Computed values

TASK on r2SCAN geometries gives Bi-substituted diamond (Fd-3m, Bi/(Bi+C) = 1.56%, Bi content 2.8×10²¹ cm⁻³) (periodic dopants in the neutral charge state, lattice vectors of the r2SCAN-relaxed undoped host, spin-orbit effects omitted) (remark: not checked against measurements; its carriers are neither clearly free nor bound) a VBM energy of the doped crystal relative to the pristine VBM, after alignment at the host cores of 0.298 eV, a Bloch spectral weight of the VB edge of 78 %, a proportion of the VBM wavefunction residing on Bi of 8.8 %, a doping-induced conduction band edge shift (aligned at the host cores) of -0.211 eV, a fraction of spectral weight preserved at the conduction band edge of 85 % and a proportion of the CBM wavefunction residing on Bi of 11 %.
DFT (r2SCAN) gives antipolar orthorhombic (Pbca) HfO2 with Y on 6.25% of the cation sites and W on 3.12% of the cation sites (stress-free, one quasi-random Hf29Y2WO64 cell) (remark: not checked against measurements) a ΔE vs. Pca2_1 of -15.6 meV per formula unit.
r2SCAN-D4/SMD//B3LYP-D4 gives the reaction of Si(NHSiH3)2(OH)-NHSiH3 (cluster model of silicon nitride) with H2O2 in water that cleaves the Si-N bond of the cluster while leaving the O-O bond of H2O2 intact (extra explicit waters: 3, etchant: 1 M, mechanism: associative) (remark: this method missed its lab check; the change with temperature is unreliable; ωB97M-V's Si-N barriers are far below those from measured etch rates) a log10 of the Eyring rate constant per bond (s⁻¹) at 80 °C and 1 M etchant of -1.2.
r2SCAN + transition-state theory with a kT/h prefactor gives a near-interface As-Ga3 dangling bond for HfO2 on GaAs(110) (1.3 Å into the GaAs from interface 1, the upper (110) face of GaAs against HfO2, total charge +1, reaction: As-H + H on an anion → bare As + H2) (remark: one path at one site in one model; HSE06 and r2SCAN have different tops; not checked against measurements) a log10(kf/s⁻¹) with zero-point energy correction at 125 °C of -4.7 and a log10(kf/s⁻¹) with zero-point energy correction at 400 °C of 2.7.
rev-vdW-DF2 gives the band of the bend of OH bonded to Si (mixed with the Si-O stretch of OH bonded to Si; one mode per cell) at the reacting site before the step O-HfBr3* + H2S → O-HfBr2(SH)* + HBr (earlier: HfBr4 binds at O-H and loses Br as HBr) on hydroxylated (101) face of α-cristobalite SiO2 with 4.9 OH nm⁻² present as single silanols (in-plane cell area of 1.6 nm²) (remark: not checked against measurements) an out-of-plane IR intensity per cell of 44 km/mol.
harmonic transition-state theory on r2SCAN+rVV10//rev-vdW-DF2 predicts that the reaction AlH2(dmap)* → AlH(dmap)* + H* on Al-terminated Ni2Al3(10-11) (dmap: 1-dimethylamino-2-propoxide) (remark: the same calculation in rev-vdW-DF2 missed its lab check on barriers) has a base-10 logarithm of the forward reaction rate constant in s⁻¹ at 200 °C of 7.1, a base-10 logarithm of the forward reaction rate constant in s⁻¹ at 300 °C of 8.2, a base-10 logarithm of the forward reaction rate constant in s⁻¹ at 400 °C of 9.0, a log10(k_rev/s⁻¹) at 300 °C, per site at unit coverages of 9.2 and a log10 of the reactive uptake coefficient per gas-surface collision at T = 300 °C of 0.0.
optB86b-vdW predicts that a bilayer of WSiGeN4 (N-Si-N-W-N-Ge-N from the bottom) in AbBcBbA BaAcAaB stacking (stacking written from the bottom layer up, anion sites capitalized) (remark: not checked against measurements) has an E_VBM − E_vac (top side) of -5.670 eV and an energy of the conduction band bottom with the top-side vacuum level set to zero of -4.571 eV.
harmonic transition-state theory on r2SCAN+rVV10//rev-vdW-DF2 gives the elementary step N(CH3)2* → CH3NCH2* + H* on the Al termination of Al3Ta(110) at 8.6 nm⁻² O precoverage (in-plane cell area 1.4 nm²) (remark: the same calculation in rev-vdW-DF2 missed its lab check on clean surfaces' barriers; the surface itself rearranges; the layer rearranges into a lower form than its reference; the layer has a lower arrangement that the search missed; counts from the reactant's rearranged layer; the search may have missed a lower arrangement of the layer) a base-10 logarithm of the forward reaction rate constant in s⁻¹ at 200 °C of -3.3, a base-10 logarithm of the forward reaction rate constant in s⁻¹ at 300 °C of -0.3 and a base-10 logarithm of the forward reaction rate constant in s⁻¹ at 400 °C of 1.8.
transition-state theory on RPBE gives In/Fe(100) (single adatom) (remark: the same calculation in r2SCAN+rVV10 missed its lab check on barriers) a rate constant k_hop(25 °C) per path, easiest direction of 1.2e+07 s⁻¹, a rate constant k_hop(100 °C) per path, easiest direction of 1.4e+08 s⁻¹, a rate constant k_hop(250 °C) per path, easiest direction of 2.4e+09 s⁻¹ and a rate constant k_hop(400 °C) per path, easiest direction of 1.1e+10 s⁻¹.
DD-PBE0 on HSE06 geometries gives a complex of a Si atom occupying a Hf lattice site and a W atom occupying a Hf lattice site in monoclinic hafnium oxide (charge 0, spin 1, about C1 symmetry, nucleus: O with 1 W at 2.03 Å and 2 Hf at 2.03 to 2.12 Å, 2.03 Å from the atom with the most spin) an isotropic ¹⁷O HFCC of 2.02 MHz, a uniaxial hyperfine constant b of the oxygen-17 nucleus (A∥ = a + 2b) of -2.64 MHz, a ¹⁷O quadrupolar coupling constant CQ of -2.97 MHz and an atomic spin population (Voronoi partitioning) of 0.077 electrons.
optB86b-vdW on r2SCAN geometries gives Co migration by the vacancy mechanism in PtAl2 (space group Fm-3m) (on Al's site, paired with a vacancy of Al, rich limits set by the pure elements or spontaneous vacancies, ignoring other compounds) (remark: the same calculation in r2SCAN missed its lab check; diffusion in real samples may be far faster) an Ea for diffusion, equilibrium cv, Pt-rich of 2.01 eV and an Ea for diffusion, equilibrium cv, Al-rich of 3.34 eV.
hybrid DFT (HSE06) predicts that N at the O site near the Al0.25Ga0.75N(0001) interface with Al2O3 on top (4.7 Å inside the a-Al2O3 layer, measured from interface 1 with the Ga-face (0001) of Al0.25Ga0.75N, site bonded to 3 Al atoms) (remark: one site in one model; this method missed its lab check) has a Fermi level position above the Al0.25Ga0.75N VBM where the stable charge state changes between 0 and -1 of 1.33 eV, an energy from the 0/-1 defect transition level up to the Al0.25Ga0.75N CBM of 2.38 eV, an ε(0/-1) − E_VBM, a-Al2O3 of 1.93 eV and a depth of the (0/-1) defect level below the conduction band edge of amorphous Al2O3 of 3.51 eV.
hybrid DFT (HSE06) predicts that a complex of a N atom occupying an O lattice site and a Ta atom occupying a Zr lattice site in baddeleyite (zirconia) (charge -1, spin 1/2, on the O site with 4 Zr at a mean 2.21 Å, about C1 symmetry, nucleus: Zr with 7 O at 2.05 to 2.29 Å, 3.48 Å from the atom with the most spin) (remark: hardly checked against measurements for such a metal; the isotropic part lacks core polarization) has a ⁹¹Zr dipolar hyperfine term T (A∥ = a_iso + 2T) of 0.54 MHz.
PBEsol ΔSCF on r2SCAN+rVV10 geometries gives an O atom (bonded to C, and to Ti of the surface) of intact adsorbed COS on bare TiN(100) surface (θ = 0.86 nm⁻²) (remark: its lab check passed, but had no case like this) an O 1s core-level binding energy relative to EF (calibrated against one experimental peak) of 531.35 eV.
PBEsol ΔSCF on r2SCAN+rVV10 geometries predicts that a C atom (in C5H5Mg; bonded to H, 2 C and Mg; one of 5 alike) of the adsorbed product of the step Si-H* + MgCp2 → Si-Mg(C5H5)* + CpH on Si0.5Ge0.5(100)-(2×1):H with one H per dimer atom (θ = 0.82 nm⁻²) (remark: not checked against measurements; one random arrangement of the alloy; the product may have lower forms) has a ΔEB(C 1s) relative to C bound to H, 2 C and Mg in the free Mg(C5H5)2 molecule of -0.60 eV.
HSE06 on r2SCAN geometries predicts that a Ga atom (neighbours O at 1.82, 1.86 and 1.93 Å; H at 1.55 Å; nearest metal Ga at 3.20 Å; 1.55 Å from the defect) at an O vacancy with one H 3.9 Å away (charge -1; as H on metal; the missing O was bonded to 2 Ga and 1 Zn; the metals nearest to the vacant site are Zn at 1.2 Å, Ga at 1.8 Å, Ga at 2.2 Å, Zn at 3.1 Å and Zn at 3.6 Å) in amorphous phase of In-Ga-Zn-O with 1:3:2 cation stoichiometry (remark: such values missed their lab check; a learned potential made the glass; metals trap two of the electrons, and in HSE06 such forms are almost never as stable as charge +1; includes a lasting rearrangement of the glass; the sign means little, as η is near 1) has a NQCC C_Q for Ga-71 of -29.5 MHz and an electric-field-gradient (EFG) asymmetry η of 0.90.
harmonic transition-state theory on r2SCAN+rVV10//rev-vdW-DF2 predicts that the reaction AlH(EtCp)* → AlH* + (EtCp)* on Al/Co-terminated CoAl(110) (remark: the same calculation in rev-vdW-DF2 missed its lab check on barriers; an adsorbate's ring lies on the surface, and has nearly left its metal; the energy of spin polarization is rev-vdW-DF2's; no saddle, and the path may rise further; the slab's lower magnetic state isn't used) has a base-10 logarithm of the forward reaction rate constant in s⁻¹ at 200 °C of 3.5, a base-10 logarithm of the forward reaction rate constant in s⁻¹ at 300 °C of 5.2 and a base-10 logarithm of the forward reaction rate constant in s⁻¹ at 400 °C of 6.4.
DFT-PBEsol predicts that the Σ = 5 (310) symmetric tilt boundary about [001] in fcc copper decorated with substitutional germanium (Ge at one atom per 0.20 nm² of GB, loading along the GB normal at 0 K, no Poisson relaxation, 40-site bicrystal cell, narrowest dimension 3.6 Å, GB separation 12 Å, strain from clean bicrystal length L0, σ > 0 in tension) (remark: not fully relaxed) has a stress along the loading direction at 15.75% strain of 8.9 GPa, a stress along the loading direction at 16.5% strain of 10.4 GPa, a stress along the loading direction at 18% strain of 9.2 GPa, a stress along the loading direction at 21% strain of 10.1 GPa and a stress along the loading direction at 24% strain of 9.8 GPa.
r2SCAN-D4//rev-vdW-DF2 gives solid Fe(C7H5Cl2)(C5H5) (C7H5Cl2 has SMILES ClC(Cl)=C[c-]1cccc1) (molecular crystal, SG P21/c, 4 f.u./primitive cell) (remark: the same calculation in rev-vdW-DF2 missed its lab check on differences between like compounds) a static-lattice sublimation energy of 96.5 kJ mol⁻¹, an enthalpy change on sublimation at 298 K of 91.4 kJ mol⁻¹ and a ΔE_disp (D4 part of the static sublimation energy) of 60.2 kJ mol⁻¹.
r2SCAN with a full core hole predicts that an O atom (neighbours Ga at 1.83 Å (which has 4 O), Zn at 1.97 Å (5 O), In at 2.05 Å (5 O); 3.6 Å from the defect) at an O vacancy (charge 0; the missing O was bonded to 2 Ga and 2 Zn; nearest metals Ga at 1.3 Å, Zn at 1.8 Å, Zn at 2.0 Å, Ga at 2.4 Å and Ga at 3.2 Å) in amorphous In-Ga-Zn oxide (In:Ga:Zn = 1:2:1) (1 eV broadening, energy scale calibrated to ZnO's measured peak) (remark: such values missed their lab check; a learned potential made the glass; includes a lasting rearrangement of the glass) has an onset energy of the oxygen K-edge NEXAFS spectrum at the 0.25 Mb level of 532.21 eV, an absorption-weighted mean photon energy ⟨E⟩ at the O K edge from 528 to 548 eV of 538.45 eV, a location of the 1st of 4 maxima in the O K-edge absorption cross-section of 533.7 eV, an O K-edge absorption peak energy (2nd of 4 peaks) of 536.8 eV, an energy of the 3rd of 4 peaks in the O K-edge XAS spectrum of 540.2 eV and an O K-edge XANES peak energy (peak 4 of 4) of 546.2 eV.
LAK + Landauer transport predicts that Zn substituting for Al at the Σ3 (111)[1-10] symmetric tilt grain boundary in CsCl-type RuAl (with 6.49 solute atoms per square nanometre) (remark: the same calculation in r2SCAN missed its lab check on pure metals' clean boundaries; may not be converged) has an additional specific resistance due to the solute of -0.18 fΩ m², a resistance-area product of 1.34 fΩ m², a mean electron reflectivity of 65.1 % and a Landauer conductance per unit area of 0.4837 ×10¹⁵ S/m².
harmonic transition-state theory on r2SCAN+rVV10//rev-vdW-DF2 gives the surface step CH3CCH2* → CH3C* + CH2* on aluminum/copper-terminated θ-CuAl2(101) (remark: the same calculation in rev-vdW-DF2 missed its lab check on barriers) a base-10 logarithm of the forward reaction rate constant in s⁻¹ at 200 °C of -3.1, a base-10 logarithm of the forward reaction rate constant in s⁻¹ at 300 °C of -0.4, a base-10 logarithm of the forward reaction rate constant in s⁻¹ at 400 °C of 1.6 and a log10(k_rev/s⁻¹) at 300 °C, per site at unit coverages of 7.4.
PBEsol on r2SCAN geometries gives Li substituted at the Ru position in non-crystalline Ru50Zr50 (unweighted average over sites) (remark: not checked against measurements; a learned potential made the glass) a substitutional energy with respect to bulk lithium and bulk ruthenium of 0.87 eV.
PBEsol on r2SCAN geometries gives migration of the Rh interstitial in niobium nitride (NbN) (space group P-6m2) (remark: not checked against measurements) a migration energy in the (001) plane of 2.14 eV, a migration barrier in all three dimensions of 2.88 eV and a solution energy at the highest saddle point, relative to bulk Rh of 12.23 eV.
rev-vdW-DF2 predicts that W-site Ca in free-standing 2H-WSe2 single layer (remark: such values missed their lab check) has a (-/2-) CTL above the VBM of 1.58 eV, a (-/2-) CTL below the CBM of 0.02 eV and a vacuum-referenced (-1/-2) charge transition level of -3.73 eV.
rev-vdW-DF2 predicts that NH2 adsorbed on Ru(10-15) precovered with 1.8 acac per nm² (1.69 nm² cell, acac: acetylacetonate) has a shortest interfacial N–Ru bond, adsorbate N to surface Ru of 2.07 Å and a maximum N–H bond distance in the adsorbate of 1.03 Å.
PBEsol on HSE06 geometries gives a complex of a Hf atom occupying an Al lattice site and H at an interstitial site in alpha-alumina (space group R-3c) (charge +1, spin 1/2, about C1 symmetry, nucleus: Al with 6 O at 1.84 to 2.01 Å, 3.49 Å from the atom with the most spin) (remark: this charge is never the stable one; the isotropic part lacks core polarization) an isotropic ²⁷Al HFCC of 7.76 MHz and a ²⁷Al dipolar hyperfine coupling b (A∥ = a_iso + 2b) of 1.09 MHz.
HISS gives interstitial-type Si defect near the boundary of a SiO2 layer on Si3N4 (6.6 Å into a-Si3N4 from interface 2, q = +4: 4 N neighbours, q = -2: 1 H + 2 N + 1 Si neighbours) (remark: one site in one model; includes a wider rearrangement of the stack; its rebonding leaves an atom further out short of a bond; the defect moves or rebonds away from this site; not converged with the cell's size; the same calculation in HSE06 missed its lab check) an ε(+4/+2) − E_VBM, a-Si3N4 of 1.23 eV.
DFT (r2SCAN) gives a free-standing 0.41 nm thick (10-11) film of VSi2 (space group P6222) (9 atomic layers, both faces Si-terminated and cut 0.60 Å above the next Si layer, 300 K, current along [11-2-3]) (remark: not checked against measurements; magnetic here, unlike the bulk, perhaps spuriously) a ballistic conductance per unit width of 1.36 G₀/nm, a ballistic conductance per unit cross-sectional area of 0.259 ×10¹⁵ S/m², a (G_bal/A)/(G_bal/A)_bulk of 0.591, a relative conductivity σ/σ_bulk (constant-τ approximation, same τ for both) of 0.380 and a percentage of ballistic conductance carried by majority-spin electrons of 29 %.
hybrid DFT (HSE06) gives H_i near the SiO2/Si(001) interface at a biaxial strain of ε = +1.5% (1.2 Å into the amorphous SiO2 from interface 1, bonded to 1 Si at charge +1, bonded to 1 H at charge -1, Fermi level at the VBM of Si, against H2 molecules) (remark: one site in one model; includes a wider rearrangement of the stack; not checked against measurements) a defect formation energy E_f for q = +1 of -0.08 eV.
transition-state theory with Eckart tunneling on CCSD(T)//ωB97X-D3(BJ) gives MoOCl4 + HBr → MoOBrCl3 + HCl (gas-phase protonolysis) (remark: the same calculation in ωB97M-V missed its lab check on rates; its basis overbinds saddles with such heavy atoms, so the barrier is probably too low) a log₁₀[k∞(100 °C)/(cm³ molec⁻¹ s⁻¹)] of -18.7, a log₁₀[k∞(200 °C)/(cm³ molec⁻¹ s⁻¹)] of -17.5, a log₁₀[k∞(300 °C)/(cm³ molec⁻¹ s⁻¹)] of -16.7 and a log₁₀[k∞(400 °C)/(cm³ molec⁻¹ s⁻¹)] of -16.2.
r2SCAN ΔSCF on r2SCAN+rVV10 geometries predicts that a Hf atom (bonded to 3 N and 5 C) of intact adsorbed HfCp(NMe2)3 on adsorbate-free Al(111) (θ = 0.91 nm⁻²) (remark: its lab check passed, but had no case like this; its calibration, in a metal, may not carry over; the hole is probably overscreened in this small cell; a charge-transfer final state, so the main line may lie higher; less sure for a transition metal in a compound) has a Hf 4f7/2 core-level binding energy relative to EF (calibrated against one experimental peak) of 16.55 eV.